Computed values

crystal & system & method & remark & net Ir growth per cycle (200 °C) [atoms/nm²] & net Ir growth per cycle (300 °C) [atoms/nm²] \\
\hline
thermal ALD of Ir on Ir(111) using Ir(C$_{2}$H$_{4}$)$_{2}$(acac) and CH$_{3}$CH(CH$_{3}$)OH & doses: 10 Pa for 2 s then 100 Pa for 10 s, with 5 s purges, acac: acetylacetonate & a mean-field microkinetic model on r²SCAN+rVV10//rev-vdW-DF2 (worse than guessing on published processes) & this model missed its lab check; the model has no sink for the precursor's carbon, so any that stays limits growth; no growth of Ir, with solid C favoured; that may be false, as this functional puts deposition too far uphill & 0.00 & 0.034 \\